Formula & Space group & Theory & Remark & ω$_{max}$(Γ) [cm-1] \\
\hline
InAlMoO$_{6}$ & P4$_{2}$nm & DFT-r2SCAN & without LO-TO splitting & 847 \\